DFT results

Task: estimate the r2SCAN ΔSCF on r2SCAN+rVV10 geometries result for a Mo atom (bonded to 5 Cl, and to 3 Cu of the surface) of intact adsorbed MoCl5 on bare Cu(111) (coverage 1.14 per nm²) (remark: not checked against measurements; about the mean of a spin-split line; may include a change of magnetic state; less sure for a transition metal in a compound).
Answer: core-level Mo 3d5/2 binding-energy shift (relative to Mo bonded to 6 C in gaseous hexacarbonylmolybdenum, after adding the adsorbate-free surface's work function) -1.38 eV and final-state (screening) part of the Mo 3d5/2 shift (relative to Mo bonded to 6 C in gaseous hexacarbonylmolybdenum, after adding the adsorbate-free surface's work function) -2.41 eV

Q: What does PBEsol ΔSCF on r2SCAN+rVV10 geometries give for a Mo atom (in C8H25MoN4; bonded to 4 N, and to 2 O of the surface) of reacted Mo(NMe2)4 (turned into C8H25MoN4 (with H from the slab, on O)) on SiO2 (amorphous, 4.1 surface OH per nm²) (adsorption density 0.69 nm⁻²) (remark: not checked against measurements; one small patch, and a learned potential made the glass; the surface is metastable, as it has a lower form; other products may be lower; less sure for a transition metal in a compound)?
A: The core-level Mo 3d5/2 binding-energy shift (relative to Mo bonded to 4 N in gaseous Mo(NMe2)4) is 0.27 eV.